Task: estimate the SevenNet-l3i5 (machine-learned potential) result for ordered Cd0.5Hg0.5Se (space group No. 160).
Answer: E_form -0.42 eV atom⁻¹

Task: estimate the rev-vdW-DF2 result for GeReS2Se2 (space group No. 156).
Answer: E_form -0.15 eV atom⁻¹

Task: estimate the GGA-PBEsol result for Hf4ZrCN4 (space group No. 160) (remark: doubtful: it includes the strain energy of another functional's geometry).
Answer: E_form -1.88 eV atom⁻¹

Task: estimate the PET-OMat-S (machine-learned potential) result for TaWS3Te (space group No. 156) (remark: doubtful: it includes the strain energy of another functional's geometry).
Answer: E_form -0.72 eV atom⁻¹

Q: What does DFT-LDA give for HfZrAlN3 (space group No. 156) (remark: doubtful: it includes the strain energy of another functional's geometry)?
A: The E_form is -1.84 eV atom⁻¹.

Task: estimate the MS2 result for NbSF2 (space group No. 123).
Answer: E_form -2.00 eV atom⁻¹

Q: What does GGA-PBE give for Bi2ScAlO6 (space group No. 123)?
A: The E_form is -2.04 eV atom⁻¹.

Task: estimate the GGA-PBEsol result for Ga4AsN3 (space group No. 8).
Answer: E_form -0.25 eV atom⁻¹

Task: estimate the optB88-vdW result for ordered Ga0.5Al0.5N (space group No. 8) (Cm ordered phase, 44% dissimilar pairs) (remark: doubtful: it includes the strain energy of another functional's geometry).
Answer: E_form -1.13 eV atom⁻¹

Q: What does GGA-PBE give for ordered Ge0.5Si0.5S2 (space group No. 82)?
A: The E_form is -0.48 eV atom⁻¹.

Q: What does GGA-PBEsol give for ordered Ta0.5Nb0.5N (space group No. 44)?
A: The E_form is -1.34 eV atom⁻¹.

Q: What does GGA-PBEsol give for ZrPb2O (space group No. 65)?
A: The E_form is -0.51 eV atom⁻¹.

Task: estimate the GGA-PBEsol result for Sn2GeSiO8 (space group C2).
Answer: E_form -1.82 eV atom⁻¹

Task: estimate the MACE-MPA-0 (machine-learned potential) result for In6P5As (space group Cm).
Answer: E_form -0.12 eV atom⁻¹

Task: estimate the PET-OMat-S (machine-learned potential) result for Ta2W3CrC6 (space group No. 8).
Answer: E_form -0.15 eV atom⁻¹

Task: estimate the PET-MAD-S 1.6+D3(BJ) (machine-learned potential) result for GaAuS3 (space group No. 15).
Answer: E_form -0.34 eV atom⁻¹

Task: estimate the DFT-LDA result for ordered Sn0.5Ge0.5S0.5Se0.5 (space group No. 160) (remark: doubtful: it relaxed to a cell whose proportions differ from the given one's by over 8%).
Answer: E_form -0.38 eV atom⁻¹

Q: What does DFT-LDA give for GaBNP (space group No. 187)?
A: The E_form is -0.09 eV atom⁻¹.

Q: What does optB86b-vdW give for Pb2NbHfO6 (space group P4/mmm) (remark: doubtful: it includes the strain energy of another functional's geometry)?
A: The E_form is -2.45 eV atom⁻¹.

Q: What does GGA-PBE give for HfZr2SiO8 (space group No. 82)?
A: The E_form is -3.27 eV atom⁻¹.

Q: What does r²SCAN give for Mn3C (space group No. 62)?
A: The E_form is 0.22 eV atom⁻¹.
As measured, it has a formation enthalpy of -15.07 kJ/mol.

Q: What does GGA-PBE give for ordered In0.5Ga0.5As0.25Sb0.75 (space group No. 160)?
A: The E_form is -0.15 eV atom⁻¹.

Task: estimate the GGA-PBEsol result for AgIn (space group Imma).
Answer: E_form 0.01 eV atom⁻¹

Q: What does GGA-PBEsol give for AuGaS2 (space group No. 164)?
A: The E_form is -0.15 eV atom⁻¹.

Task: estimate the r²SCAN result for ordered Hf0.5Zr0.5SiO4 (space group No. 21) (remark: doubtful: it includes the strain energy of another functional's geometry).
Answer: E_form -3.09 eV atom⁻¹

Q: What does r2SCAN+rVV10 give for CeMg2 Laves phase (remark: doubtful: it includes the strain energy of another functional's geometry)?
A: The E_form is 0.01 eV atom⁻¹.

Task: estimate the GGA-PBE result for Lu2Mn6Rh3C6 (space group No. 191).
Answer: E_form -0.01 eV atom⁻¹

Task: estimate the GGA-PBEsol result for Na2TiMoO6 (space group No. 146).
Answer: E_form -2.35 eV atom⁻¹

Q: What does GGA-PBEsol give for EuAgNiP2 (space group No. 119)?
A: The E_form is -0.68 eV atom⁻¹.

Q: What does DFT-LDA give for ordered ZrSe1.5S0.5 (space group No. 8)?
A: The E_form is -1.53 eV atom⁻¹.

Q: What does TPSS give for ordered HfS0.5Se1.5 (space group No. 156) (remark: doubtful: it includes the strain energy of another functional's geometry)?
A: The E_form is -1.43 eV atom⁻¹.

Q: What does AM05 give for Hf2ZrC2N (space group No. 107) (remark: doubtful: it includes the strain energy of another functional's geometry)?
A: The E_form is -1.29 eV atom⁻¹.